compound; space group; case; theory; remark; result
BaCaZnP2; Cmc21; Al on Zn's site; DFT-HSE06; -; "transition level above valence band (+1/0) 1.18 eV; transition level below conduction band (+1/0) 0.02 eV"
trigonal barium magnesium arsenide (BaMg5As4); P-3m1, trigonal; Ba-site vacancy (V(Ba)); r2SCAN with HSE06 band edges; -; "transition level above valence band (0/-1) 0.01 eV; transition level below conduction band (0/-1) 1.37 eV; transition level above valence band (-1/-2) 0.04 eV; transition level below conduction band (-1/-2) 1.34 eV"
monoclinic hafnium zirconate; Pc, monoclinic; Si–W defect pair (Si(Hf)–W(Hf)), ordered arrangement of the alloy atoms; PBE0; "some electrons of Si_Hf–W_Hf(-3) may be the host's own; some electrons of Si_Hf–W_Hf(-6) may be the host's own; Si_Hf–W_Hf(-6) may not be converged; the host may rearrange around Si_Hf–W_Hf(-6)"; transition level above valence band (-3/-6) 5.72 eV
AgCuCdSiTe4; I-4; Mg on Cu's site; r2SCAN+rVV10 with HSE06 band edges; -; "transition level above valence band (+1/0) 1.15 eV; transition level below conduction band (+1/0) 0.01 eV"
orthorhombic gallium tin oxide (Ga4SnO7); Pmn21, orthorhombic; native Ga interstitial (Ga(i)); r2SCAN with HSE06 band edges; further charges may be stable; "transition level above valence band (+3/+2) 1.41 eV; transition level below conduction band (+3/+2) 2.49 eV; transition level above valence band (+2/+1) 2.52 eV; transition level below conduction band (+2/+1) 1.39 eV"
rhombohedral IGZO; R3m, rhombohedral; Li interstitial (Li(i)); DD-RSH-CAM; -; "transition level above valence band (+1/0) 4.44 eV; transition level below conduction band (+1/0) 0.03 eV"
monoclinic C12H16CaK2N12O16; C2/m, monoclinic; Ba replacing K (Ba(K)); r2SCAN+rVV10 with HSE06 band edges; further charges may be stable; "transition level above valence band (+1/0) 4.73 eV; transition level below conduction band (+1/0) 1.47 eV"
2H-WSe2; P63/mmc; Re on W's site; DFT-HSE06; the donor level of Re_W is probably too deep; "transition level above valence band (+1/0) 1.09 eV; transition level below conduction band (+1/0) 0.36 eV; transition level above valence band (0/-1) 1.41 eV; transition level below conduction band (0/-1) 0.04 eV"
3R-copper(I) aluminate; -; C replacing O (C(O)); DFT-HSE06; -; "transition level above valence band (+1/0) 0.27 eV; transition level below conduction band (+1/0) 3.21 eV; transition level above valence band (0/-1) 1.66 eV; transition level below conduction band (0/-1) 1.83 eV; transition level above valence band (-1/-2) 2.45 eV; transition level below conduction band (-1/-2) 1.04 eV"
α-As2Te3; C2/m; Se on As's site, site 4i at 0.12 0 0.44; DFT-HSE06; -; "transition level above valence band (+1/-1) 0.46 eV; transition level below conduction band (+1/-1) 0.28 eV"
monoclinic zinc metasilicate pyroxene; -; native Zn interstitial (Zn(i)); r2SCAN with HSE06 band edges; further charges may be stable; "transition level above valence band (+2/0) 4.49 eV; transition level below conduction band (+2/0) 1.06 eV"
WO3; P-421m; W vacancy; DFT-HSE06; The perfect crystal gains by a distortion that a defect or a carrier set off in another calculation, so it is probably unstable at 0 K, and these numbers are for the undistorted form; "transition level above valence band (+2/+1) 0.77 eV; transition level below conduction band (+2/+1) 1.71 eV; transition level above valence band (-1/-2) 1.48 eV; transition level below conduction band (-1/-2) 0.99 eV; transition level above valence band (-2/-6) 2.41 eV; transition level below conduction band (-2/-6) 0.07 eV"